First-principles data

barium nickel fluoride Ba₂NiF₆ (P-3m1) / DFT (PBE) / formation energy: -3.14 eV per atom
Na3Cr4F12 (R-3) / r2SCAN+U / formation energy: -2.86 eV per atom
rubidium iron iodide RbFeI₄ (P-1) / r2SCAN+U+rVV10 / largest atomic moment: 3.59 μB / magnetisation: 0.00 T / lead of parallel spins over the best other order: -15.8 meV per magnetic atom
Eu-Au-In compound EuAuIn₂ (Cmcm) / r2SCAN meta-GGA / density: 9.80 g/cm³ / energy above competing phases: -3 meV/atom / cohesive energy: 3.25 eV/atom / states at Fermi level: 0.47 per eV per atom